| crystal | space group | system | observed | theory | VBM depth below vacuum [eV] |
|---|---|---|---|---|---|
| Ti3SnO8 | Immm | (010) surface | - | DFT-r2SCAN | 8.00 |
| (010) Ge1 Hg2 Se4 surface | Pc, #7 | - | - | r²SCAN+rVV10 | 5.79 |
| (110) Cd2 S1 Te1 surface | I-42d, #122 | - | - | DFT-r2SCAN | 5.85 |
| Na2Mg2Al(PO4)3 | C2 | (100) surface | - | DFT-r2SCAN | 6.76 |
| (10-11) apatite-type Pb3Y2Si3O12 surface | - | - | - | DFT-r2SCAN | 6.52 |
| (001) molybdenum trioxide-II surface | - | - | MoO3 (Pnma): ionisation energy 9.5 eV | r²SCAN+D4 | 8.88 |
| (0001) In1 Sc1 Se2 surface | R-3m, #166 | - | - | r²SCAN+rVV10 | 4.33 |
| (01-12) delafossite cuprous ferrite surface | - | - | - | r²SCAN+U | 5.01 |